Computed values

At the PBEsol+DMFT level, a neutral nickel-site vacancy (site 1 of 3) in As$_{3}$GeNi$_{4}$Y$_{2}$ (space group P$\bar{4}$m2) (30-site supercell) shows a largest lasting moment of a d shell in the paramagnet of 0.071 μB and a largest instantaneous moment of a d shell of 0.988 μB.
According to PBEsol+DMFT, a manganese dopant on a mercury site in zinc-blende HgS (substitution level 1/16) has a largest lasting moment of a d shell in the paramagnet of 4.756 μB and a largest instantaneous moment of a d shell of 4.782 μB.
At the PBEsol+DMFT level, a nickel dopant on a cobalt site in full-Heusler AlCo$_{2}$Mn (25% Ni doping) shows a largest lasting moment of a d shell in the paramagnet of 3.286 μB and a largest instantaneous moment of a d shell of 3.497 μB.
At the PBEsol+DMFT level, the (100) surface of RbNa2NiO2 (space group I4/mmm) (4.6 Å film) shows a largest lasting moment of a d shell in the paramagnet of 1.049 μB and a largest instantaneous moment of a d shell of 1.208 μB.